DFT results

We ran PBEsol on r²SCAN+rVV10 geometries on a free-standing (011) film of 8 cation layers cut from polar orthorhombic (Pca21) HfO2 (polar axis c, with 3 × (O replaced by NH) on each face per 37 Å² cell) (remark: not checked against measurements; it may have no barrier to the lower form; sensitive to the arrangement of H; only metastable) and found that its vacuum level step across the film (positive-polarization side minus negative-polarization side) is -0.76 eV.